DFT results

Task: estimate the optB88-vdW//rev-vdW-DF2 result for the reaction Rh(hfac)(CO)2* → Rh(hfac)(CO)* + CO* on Rh(211) precovered with 10.1 H per nm² (1.78 nm² cell, hfac: hexafluoroacetylacetonate) (remark: the same calculation in rev-vdW-DF2 missed its lab check on clean surfaces' barriers; it binds differently on the clean surface).
Answer: TS energy shift, covered minus clean surface, gas-referenced 1.02 eV

Q: What does optB88-vdW//rev-vdW-DF2 give for the reaction NH3* → NH2* + H* on Ir(211) precovered with 1.6 acac per nm² (1.82 nm² cell, acac: acetylacetonate) (remark: the same calculation in rev-vdW-DF2 missed its lab check on clean surfaces' barriers; the layer has a lower arrangement that the search missed; counts from the reactant's rearranged layer; the search may have missed a lower arrangement of the layer; the clean surface's cell may differ in width)?
A: The TS energy shift, covered minus clean surface, gas-referenced is 0.22 eV.